{"formula": "AuPd₄La₂Sb₃", "sg": "C222", "case": "Pt-on-Pd substitution (site 2 of 3), 1 in every 12 substituted", "xc": "GGA-PBEsol", "substitutional energy [eV]": 0.12}
{"formula": "SnIn₂Ni₉", "sg": "P4/mmm", "case": "Zn-on-Ni substitution (site 1 of 4), 1 in every 36 substituted", "xc": "GGA-PBEsol", "substitutional energy [eV]": -0.13}
{"formula": "CuMoTi", "sg": "P4/nmm", "case": "Hf-on-Ti substitution, 1 in every 8 substituted", "xc": "HSE", "substitutional energy [eV]": 0.15}
{"formula": "Bi₂SnPd₆", "sg": "Cm", "case": "Sb-on-Sn substitution, 1 in every 4 substituted", "xc": "r2SCAN+D3(BJ)", "remark": "doubtful", "substitutional energy [eV]": 0.39}
{"formula": "Mn₃CrHf₂", "sg": "R3̄m", "case": "Ti-on-Mn substitution, 1 in every 12 substituted", "xc": "MACE-MPA-0 (machine-learned potential)", "substitutional energy [eV]": 0.80}
{"formula": "Al₉Ag₂Ti", "sg": "P4/mmm", "case": "Zn-on-Ag substitution, 1 in every 8 substituted", "xc": "r²SCAN", "substitutional energy [eV]": -0.30}
{"formula": "BaSr2Ca3", "sg": "P4/mmm", "case": "Y substituting for Sr, 1 in 8", "xc": "GGA-PBEsol", "substitutional energy [eV]": 0.45}
{"formula": "GdSeO3Cl", "sg": "Pnma", "case": "F substituting for O (2-fold site), 1 in 12", "xc": "HSE", "substitutional energy [eV]": -0.23}
{"formula": "GaZnMg", "sg": "P6̄m2", "case": "In-on-Zn substitution, 1 in every 12 substituted", "xc": "MS-PBEl", "remark": "doubtful: it includes the strain energy of another functional's geometry", "substitutional energy [eV]": 0.33}
{"formula": "Mg₂SeTe", "sg": "Cm", "case": "As-on-Se substitution (site 2 of 2), 1 in every 12 substituted", "xc": "HSE", "substitutional energy [eV]": 2.86}
{"formula": "In₂MnGeO₆", "sg": "R3", "case": "Sb-on-Mn substitution, 1 in every 4 substituted", "xc": "r²SCAN", "substitutional energy [eV]": 4.30}
{"formula": "AuRh₃Y₂", "sg": "R3̄m", "case": "In-on-Au substitution, 1 in every 4 substituted", "xc": "r²SCAN", "substitutional energy [eV]": 0.02}
{"formula": "NiAs-type BaO", "case": "Rb-on-Ba substitution, 1 in every 18 substituted", "xc": "HSE", "substitutional energy [eV]": 4.51}
{"formula": "CuPd₂Mg₅", "sg": "Pbam", "case": "Al-on-Mg substitution (13-fold site), 1 in every 20 substituted", "xc": "r²SCAN", "substitutional energy [eV]": -0.43}
{"formula": "epsilon-FeSi", "sg": "P213", "case": "Li substituting for Si, 1 in 16", "xc": "r2SCAN+rVV10", "remark": "doubtful: the cells may be in different spin or electronic states, so their differences needn't come from the stated change", "substitutional energy [eV]": 1.22}
{"formula": "YInO3", "sg": "P63cm", "case": "C substituting for O (site 3 of 4), 1 in 18", "xc": "r2SCAN+D3(BJ)-ATM", "substitutional energy [eV]": 8.71}
{"formula": "Mg4Pd3", "sg": "R-3", "case": "Cu substituting for Pd, 1 in 12", "xc": "r2SCAN+rVV10+SOC", "remark": "doubtful: it includes the strain energy of another functional's geometry", "substitutional energy [eV]": 1.31}
{"formula": "enargite Cu₃AsS₄", "case": "Pd-on-As substitution, 1 in every 4 substituted", "xc": "MACE-MPA-0 (machine-learned potential)", "substitutional energy [eV]": 0.55}
{"formula": "Cu₂GeS₃", "sg": "Imm2", "case": "Pb-on-Cu substitution, 1 in every 10 substituted", "xc": "r²SCAN", "substitutional energy [eV]": 1.24}
{"formula": "ZnO2", "sg": "Pa-3", "case": "Mg substituting for Zn, 1 in 16", "xc": "PET-OMat-S (machine-learned potential)", "substitutional energy [eV]": -2.85}
{"formula": "1T-PtSe2", "sg": "P-3m1", "case": "Al substituting for Pt, 1 in 9", "xc": "rSCAN", "remark": "doubtful: it includes the strain energy of another functional's geometry", "substitutional energy [eV]": -1.11}
{"formula": "BaSiP₂O₈", "sg": "C2/m", "case": "Sb-on-P substitution, 1 in every 8 substituted", "xc": "GGA-PBEsol", "remark": "doubtful: the cell isn't fully relaxed", "substitutional energy [eV]": 5.58}
{"formula": "Ti4Co7Ge6", "sg": "Im-3m", "case": "Zn substituting for Ge, 1 in 12", "xc": "r²SCAN", "substitutional energy [eV]": 0.71}
{"formula": "Mg₄Ca₃Ge₄", "sg": "C2/m", "case": "Sb-on-Ge substitution (6-fold site), 1 in every 12 substituted", "xc": "r²SCAN", "substitutional energy [eV]": -0.13}